{"formula": "amorphous In-Zn oxide (In:Zn = 5:1)", "case": "O atom (bonded to 3 In; 3.21 Å from the defect) at an O vacancy with one H 4.1 Å away (charge +1; as H on metal; the missing O was bonded to 4 In; the metals nearest to the vacant site are In at 2.2 Å, In at 2.3 Å, In at 2.5 Å, In at 2.7 Å and Zn at 2.9 Å)", "xc": "DFT (r2SCAN)", "remark": "not checked against measurements; a learned potential made the glass; without the cell's charged background, about 0.2 eV higher per unit of positive charge; with the core hole its sign may differ", "O 1s XPS binding energy shift (initial-state approximation) referenced to the mean of all O sites in the defect-free film [eV]": -0.05, "initial-state O 1s core-level shift (CLS) from the same atom's binding energy in the pristine structure [eV]": 0.01}
{"formula": "amorphous oxide of In and Zn in the atomic ratio 1:2", "case": "O atom (bonded to 4 Zn; 3.42 Å from the defect) at interstitial H (charge +1; as a hydroxyl; nearest metals Zn at 2.3 Å, Zn at 2.4 Å, Zn at 2.5 Å, In at 2.6 Å and Zn at 2.7 Å)", "xc": "DFT (r2SCAN)", "remark": "not checked against measurements; a learned potential made the glass; includes a lasting rearrangement of the glass; without the cell's charged background, about 0.2 eV higher per unit of positive charge; with the core hole its sign may differ", "O 1s XPS binding energy shift (initial-state approximation) referenced to the mean of all O sites in the defect-free film [eV]": 0.35, "initial-state O 1s core-level shift (CLS) from the same atom's binding energy in the pristine structure [eV]": 0.05}
{"formula": "amorphous In-Ga-Zn oxide (In:Ga:Zn = 10:1:1)", "case": "O atom (bonded to 2 In and 1 Ga; 1.98 Å from the defect) at interstitial H (charge +1; as a hydroxyl; nearest metals In at 2.6 Å, Ga at 2.7 Å, In at 2.7 Å, In at 3.3 Å and In at 3.4 Å)", "xc": "DFT (r2SCAN)", "remark": "not checked against measurements; a learned potential made the glass; includes a lasting rearrangement of the glass; without the cell's charged background, about 0.2 eV higher per unit of positive charge; with the core hole its sign may differ", "O 1s XPS binding energy shift (initial-state approximation) referenced to the mean of all O sites in the defect-free film [eV]": 0.39, "initial-state O 1s core-level shift (CLS) from the same atom's binding energy in the pristine structure [eV]": 0.28}
{"formula": "a-In–Ga–Zn–O with cation ratio In:Ga:Zn = 2:1:2", "case": "O atom (bonded to 1 In, 1 Ga and 1 Zn; to 2 Ga and 1 Zn without the defect; 2.23 Å from the defect) at interstitial H (charge -1; as H on metal; nearest metals Ga at 1.6 Å, Ga at 1.9 Å, Zn at 3.1 Å, In at 3.1 Å and Ga at 3.4 Å)", "xc": "DFT (r2SCAN)", "remark": "not checked against measurements; a learned potential made the glass; usually not the lowest form at this charge; includes a lasting rearrangement of the glass; without the cell's charged background, about 0.2 eV higher per unit of positive charge; with the core hole its sign may differ", "O 1s XPS binding energy shift (initial-state approximation) referenced to the mean of all O sites in the defect-free film [eV]": -0.62, "initial-state O 1s core-level shift (CLS) from the same atom's binding energy in the pristine structure [eV]": -0.90}
{"formula": "amorphous oxide of In and Ga in the atomic ratio 2:1", "case": "O atom (bonded to 3 In; 2.88 Å from the defect) at an O vacancy holding one H (charge -1; as H on metal; the missing O was bonded to 2 In and 1 Ga; nearest metals Ga at 1.8 Å, In at 2.0 Å, In at 2.4 Å, In at 3.4 Å and In at 3.5 Å)", "xc": "DFT (r2SCAN)", "remark": "not checked against measurements; a learned potential made the glass; it may ionize in a larger cell; metals trap two of the electrons, and in HSE06 such forms are almost never as stable as charge +1; includes a lasting rearrangement of the glass; without the cell's charged background, about 0.2 eV higher per unit of positive charge; with the core hole its sign may differ", "O 1s XPS binding energy shift (initial-state approximation) referenced to the mean of all O sites in the defect-free film [eV]": -0.50, "initial-state O 1s core-level shift (CLS) from the same atom's binding energy in the pristine structure [eV]": 0.13}
{"formula": "a-In–Ga–Zn–O with cation ratio In:Ga:Zn = 1:3:2", "case": "O atom (bonded to 2 Ga and 1 Zn; 3.21 Å from the defect) at an O vacancy holding one H (charge -1; as H on metal; the missing O was bonded to 2 Ga and 1 Zn; nearest metals Ga at 1.5 Å, Ga at 1.7 Å, Zn at 2.3 Å, Ga at 3.2 Å and Ga at 3.3 Å)", "xc": "DFT (r2SCAN)", "remark": "not checked against measurements; a learned potential made the glass; metals trap two of the electrons, and in HSE06 such forms are almost never as stable as charge +1; without the cell's charged background, about 0.2 eV higher per unit of positive charge; with the core hole its sign may differ", "O 1s XPS binding energy shift (initial-state approximation) referenced to the mean of all O sites in the defect-free film [eV]": -0.08, "initial-state O 1s core-level shift (CLS) from the same atom's binding energy in the pristine structure [eV]": -0.15}
{"formula": "amorphous oxide of In and Ga in the atomic ratio 1:2", "case": "O atom (bonded to 1 In and 2 Ga; 2.90 Å from the defect) at interstitial H (charge +1; as a hydroxyl; nearest metals Ga at 2.3 Å, In at 2.6 Å, In at 2.6 Å, Ga at 2.7 Å and Ga at 2.7 Å)", "xc": "DFT (r2SCAN)", "remark": "not checked against measurements; a learned potential made the glass; without the cell's charged background, about 0.2 eV higher per unit of positive charge; with the core hole its sign may differ", "O 1s XPS binding energy shift (initial-state approximation) referenced to the mean of all O sites in the defect-free film [eV]": 0.10, "initial-state O 1s core-level shift (CLS) from the same atom's binding energy in the pristine structure [eV]": 0.06}
{"formula": "amorphous oxide of Ga and Zn in the atomic ratio 5:1", "case": "O atom (bonded to 4 Ga; to 3 Ga without the defect; 2.82 Å from the defect) at interstitial H (charge -1; as H on metal; nearest metals Ga at 1.6 Å, Zn at 2.0 Å, Ga at 3.1 Å, Zn at 3.1 Å and Zn at 3.2 Å)", "xc": "DFT (r2SCAN)", "remark": "not checked against measurements; a learned potential made the glass; usually not the lowest form at this charge; includes a lasting rearrangement of the glass; without the cell's charged background, about 0.2 eV higher per unit of positive charge; with the core hole its sign may differ", "O 1s XPS binding energy shift (initial-state approximation) referenced to the mean of all O sites in the defect-free film [eV]": 0.67, "initial-state O 1s core-level shift (CLS) from the same atom's binding energy in the pristine structure [eV]": -0.10}
{"formula": "a-In–Ga–Zn–O with cation ratio In:Ga:Zn = 1:2:1", "case": "O atom (bonded to 1 Ga and 2 Zn; 1.75 Å from the defect) at an O vacancy holding two H (charge +2; as one H on metal and a hydroxyl; the missing O was bonded to 2 Ga and 1 Zn; nearest metals Ga at 1.7 Å, Zn at 2.1 Å, Ga at 2.9 Å, Ga at 3.1 Å and Zn at 3.3 Å)", "xc": "DFT (r2SCAN)", "remark": "not checked against measurements; a learned potential made the glass; includes a lasting rearrangement of the glass; without the cell's charged background, about 0.2 eV higher per unit of positive charge; with the core hole its sign may differ", "O 1s XPS binding energy shift (initial-state approximation) referenced to the mean of all O sites in the defect-free film [eV]": -0.09, "initial-state O 1s core-level shift (CLS) from the same atom's binding energy in the pristine structure [eV]": 0.34}
{"formula": "a-In–Ga–Zn–O with cation ratio In:Ga:Zn = 2:1:1", "case": "O atom (bonded to 2 In and 1 Ga; 2.02 Å from the defect) at two interstitial H from a split H2 (charge 0; as one H on metal and a hydroxyl; the metals nearest to either H are In at 1.7 Å, Zn at 2.5 Å, Ga at 2.6 Å, In at 2.6 Å and Ga at 3.0 Å)", "xc": "DFT (r2SCAN)", "remark": "not checked against measurements; a learned potential made the glass; the structure isn't a minimum in HSE06; with the core hole its sign may differ", "O 1s XPS binding energy shift (initial-state approximation) referenced to the mean of all O sites in the defect-free film [eV]": -0.60, "initial-state O 1s core-level shift (CLS) from the same atom's binding energy in the pristine structure [eV]": -0.31}
{"formula": "melt-quenched amorphous InGaZnO4 (quench rate 3 K/ps)", "case": "O atom (bonded to 2 In and 1 Ga; to 2 In, 1 Ga and 1 Zn without the defect; 1.50 Å from the defect) at interstitial H (charge +1; as a hydroxyl; nearest metals Zn at 2.3 Å, Zn at 2.4 Å, Zn at 2.5 Å, Ga at 2.6 Å and In at 2.9 Å)", "xc": "DFT (r2SCAN)", "remark": "not checked against measurements; a learned potential made the glass; includes a lasting rearrangement of the glass; without the cell's charged background, about 0.2 eV higher per unit of positive charge; with the core hole its sign may differ", "O 1s XPS binding energy shift (initial-state approximation) referenced to the mean of all O sites in the defect-free film [eV]": -0.04, "initial-state O 1s core-level shift (CLS) from the same atom's binding energy in the pristine structure [eV]": 0.00}
{"formula": "a-In–Ga–Zn–O with cation ratio In:Ga:Zn = 3:1:2", "case": "O atom (bonded to 3 In; 3.06 Å from the defect) at interstitial H (charge +1; as a hydroxyl; nearest metals Ga at 2.3 Å, In at 2.7 Å, In at 2.7 Å, In at 2.9 Å and In at 2.9 Å)", "xc": "DFT (r2SCAN)", "remark": "not checked against measurements; a learned potential made the glass; includes a lasting rearrangement of the glass; without the cell's charged background, about 0.2 eV higher per unit of positive charge; with the core hole its sign may differ", "O 1s XPS binding energy shift (initial-state approximation) referenced to the mean of all O sites in the defect-free film [eV]": 0.29, "initial-state O 1s core-level shift (CLS) from the same atom's binding energy in the pristine structure [eV]": 0.39}
{"formula": "a-In–Ga–Zn–O with cation ratio In:Ga:Zn = 3:1:1", "case": "O atom (bonded to 3 In; 3.56 Å from the defect) at interstitial H (charge +1; as a hydroxyl; nearest metals Zn at 2.3 Å, Zn at 2.5 Å, In at 2.6 Å, In at 2.8 Å and In at 2.8 Å)", "xc": "DFT (r2SCAN)", "remark": "not checked against measurements; a learned potential made the glass; includes a lasting rearrangement of the glass; without the cell's charged background, about 0.2 eV higher per unit of positive charge; with the core hole its sign may differ", "O 1s XPS binding energy shift (initial-state approximation) referenced to the mean of all O sites in the defect-free film [eV]": -0.46, "initial-state O 1s core-level shift (CLS) from the same atom's binding energy in the pristine structure [eV]": -0.28}
{"formula": "amorphous oxide of Ga and Zn in the atomic ratio 2:1", "case": "O atom (bonded to 1 Ga and 2 Zn; 3.84 Å from the defect) at interstitial H (charge +1; as a hydroxyl; nearest metals Zn at 2.4 Å, Ga at 2.4 Å, Ga at 2.5 Å, Zn at 2.6 Å and Ga at 2.7 Å)", "xc": "DFT (r2SCAN)", "remark": "not checked against measurements; a learned potential made the glass; without the cell's charged background, about 0.2 eV higher per unit of positive charge; with the core hole its sign may differ", "O 1s XPS binding energy shift (initial-state approximation) referenced to the mean of all O sites in the defect-free film [eV]": -0.53, "initial-state O 1s core-level shift (CLS) from the same atom's binding energy in the pristine structure [eV]": -0.08}
{"formula": "a-In–Ga–Zn–O with cation ratio In:Ga:Zn = 1:4:1", "case": "O atom (bonded to 1 In and 2 Ga; 2.74 Å from the defect) at interstitial H (charge -1; as H on metal; nearest metals Zn at 1.7 Å, In at 1.8 Å, Ga at 2.8 Å, Ga at 2.9 Å and Ga at 3.4 Å)", "xc": "DFT (r2SCAN)", "remark": "not checked against measurements; a learned potential made the glass; usually not the lowest form at this charge; without the cell's charged background, about 0.2 eV higher per unit of positive charge; with the core hole its sign may differ", "O 1s XPS binding energy shift (initial-state approximation) referenced to the mean of all O sites in the defect-free film [eV]": -0.51, "initial-state O 1s core-level shift (CLS) from the same atom's binding energy in the pristine structure [eV]": -0.28}
{"formula": "a-In–Ga–Zn–O with cation ratio In:Ga:Zn = 1:3:6", "case": "O atom (bonded to 2 Ga and 2 Zn; 3.15 Å from the defect) at an O vacancy with one H 2.9 Å away (charge -1; as H on metal; the missing O was bonded to 1 Ga and 2 Zn; the metals nearest to the vacant site are Ga at 1.5 Å, Zn at 1.7 Å, Zn at 1.8 Å, Zn at 2.7 Å and Ga at 3.3 Å)", "xc": "DFT (r2SCAN)", "remark": "not checked against measurements; a learned potential made the glass; metals trap two of the electrons, and in HSE06 such forms are almost never as stable as charge +1; without the cell's charged background, about 0.2 eV higher per unit of positive charge; with the core hole its sign may differ", "O 1s XPS binding energy shift (initial-state approximation) referenced to the mean of all O sites in the defect-free film [eV]": 0.52, "initial-state O 1s core-level shift (CLS) from the same atom's binding energy in the pristine structure [eV]": -0.05}
{"formula": "amorphous oxide of In and Zn in the atomic ratio 2:1", "case": "O atom (bonded to 2 In and 2 Zn; 2.97 Å from the defect) at an O vacancy holding two H (charge 0; as two H on metals; the missing O was bonded to 1 In and 2 Zn; nearest metals Zn at 2.0 Å, In at 2.1 Å, Zn at 2.3 Å, In at 3.4 Å and In at 3.4 Å)", "xc": "DFT (r2SCAN)", "remark": "not checked against measurements; a learned potential made the glass; with the core hole its sign may differ", "O 1s XPS binding energy shift (initial-state approximation) referenced to the mean of all O sites in the defect-free film [eV]": 0.12, "initial-state O 1s core-level shift (CLS) from the same atom's binding energy in the pristine structure [eV]": -0.24}
{"formula": "a-In–Ga–Zn–O with cation ratio In:Ga:Zn = 5:1:3", "case": "O atom (bonded to 4 In and 1 Zn; 3.39 Å from the defect) at interstitial H (charge -1; as a hydroxyl; nearest metals Zn at 2.3 Å, Zn at 2.4 Å, In at 2.5 Å, Zn at 2.7 Å and Ga at 2.8 Å)", "xc": "DFT (r2SCAN)", "remark": "not checked against measurements; a learned potential made the glass; the structure isn't a minimum in HSE06; it may ionize in a larger cell; metals trap two of the electrons, and in HSE06 such forms are almost never as stable as charge +1; includes a lasting rearrangement of the glass; without the cell's charged background, about 0.2 eV higher per unit of positive charge; with the core hole its sign may differ", "O 1s XPS binding energy shift (initial-state approximation) referenced to the mean of all O sites in the defect-free film [eV]": 0.16, "initial-state O 1s core-level shift (CLS) from the same atom's binding energy in the pristine structure [eV]": -0.20}
{"formula": "a-In–Ga–Zn–O with cation ratio In:Ga:Zn = 3:2:1", "case": "O atom (bonded to 1 In, 1 Ga and 1 Zn; 3.84 Å from the defect) at interstitial H (charge +1; as a hydroxyl; nearest metals Ga at 2.2 Å, Ga at 2.4 Å, Zn at 2.5 Å, In at 3.0 Å and In at 3.0 Å)", "xc": "DFT (r2SCAN)", "remark": "not checked against measurements; a learned potential made the glass; without the cell's charged background, about 0.2 eV higher per unit of positive charge; with the core hole its sign may differ", "O 1s XPS binding energy shift (initial-state approximation) referenced to the mean of all O sites in the defect-free film [eV]": -0.06, "initial-state O 1s core-level shift (CLS) from the same atom's binding energy in the pristine structure [eV]": 0.05}
{"formula": "a-In–Ga–Zn–O with cation ratio In:Ga:Zn = 2:1:3", "case": "O atom (bonded to 2 In, 1 Ga and 1 Zn; 2.95 Å from the defect) at interstitial H (charge +1; as a hydroxyl; nearest metals Zn at 2.3 Å, Ga at 2.5 Å, Ga at 2.6 Å, In at 2.6 Å and In at 2.9 Å)", "xc": "DFT (r2SCAN)", "remark": "not checked against measurements; a learned potential made the glass; without the cell's charged background, about 0.2 eV higher per unit of positive charge; with the core hole its sign may differ", "O 1s XPS binding energy shift (initial-state approximation) referenced to the mean of all O sites in the defect-free film [eV]": -0.08, "initial-state O 1s core-level shift (CLS) from the same atom's binding energy in the pristine structure [eV]": 0.16}
{"formula": "amorphous In-Zn oxide (In:Zn = 1:1)", "case": "O atom (bonded to 1 In and 3 Zn; 3.59 Å from the defect) at interstitial H (charge +1; as a hydroxyl; nearest metals Zn at 2.5 Å, Zn at 2.5 Å, In at 2.7 Å, In at 3.0 Å and In at 3.0 Å)", "xc": "DFT (r2SCAN)", "remark": "not checked against measurements; a learned potential made the glass; without the cell's charged background, about 0.2 eV higher per unit of positive charge; with the core hole its sign may differ", "O 1s XPS binding energy shift (initial-state approximation) referenced to the mean of all O sites in the defect-free film [eV]": 0.04, "initial-state O 1s core-level shift (CLS) from the same atom's binding energy in the pristine structure [eV]": 0.06}
{"formula": "amorphous oxide of In and Ga in the atomic ratio 1:5", "case": "O atom (bonded to 3 Ga; 3.87 Å from the defect) at an O vacancy holding one H (charge -1; as H on metal; the missing O was bonded to 3 Ga; nearest metals Ga at 2.0 Å, Ga at 2.2 Å, Ga at 2.2 Å, Ga at 3.4 Å and In at 3.5 Å)", "xc": "DFT (r2SCAN)", "remark": "not checked against measurements; a learned potential made the glass; it may ionize in a larger cell; metals trap two of the electrons, and in HSE06 such forms are almost never as stable as charge +1; without the cell's charged background, about 0.2 eV higher per unit of positive charge; with the core hole its sign may differ", "O 1s XPS binding energy shift (initial-state approximation) referenced to the mean of all O sites in the defect-free film [eV]": 0.44, "initial-state O 1s core-level shift (CLS) from the same atom's binding energy in the pristine structure [eV]": -0.01}
{"formula": "a-In–Ga–Zn–O with cation ratio In:Ga:Zn = 2:3:1", "case": "O atom (bonded to 3 Ga; 1.86 Å from the defect) at an O vacancy holding two H (charge +2; as one H on metal and a hydroxyl; the missing O was bonded to 1 In and 2 Ga; nearest metals Ga at 1.9 Å, In at 1.9 Å, Ga at 3.1 Å, Ga at 3.2 Å and Ga at 3.6 Å)", "xc": "DFT (r2SCAN)", "remark": "not checked against measurements; a learned potential made the glass; includes a lasting rearrangement of the glass; without the cell's charged background, about 0.2 eV higher per unit of positive charge; with the core hole its sign may differ", "O 1s XPS binding energy shift (initial-state approximation) referenced to the mean of all O sites in the defect-free film [eV]": 0.13, "initial-state O 1s core-level shift (CLS) from the same atom's binding energy in the pristine structure [eV]": -0.33}
{"formula": "amorphous Ga2O3 (a-Ga2O3)", "case": "O atom (neighbours Ga at 1.80 Å (which has 4 O), Ga at 1.83 Å (4 O); 2.9 Å from the defect) at an O vacancy holding two H (charge 0; as two H on metals; the missing O was bonded to 3 Ga; nearest metals Ga at 1.7 Å, Ga at 2.1 Å, Ga at 2.9 Å, Ga at 3.2 Å and Ga at 3.5 Å)", "xc": "DFT (r2SCAN)", "remark": "not checked against measurements; a learned potential made the glass; with the core hole its sign may differ", "O 1s XPS binding energy shift (initial-state approximation) referenced to the mean of all O sites in the defect-free film [eV]": -0.80, "initial-state O 1s core-level shift (CLS) from the same atom's binding energy in the pristine structure [eV]": -0.67}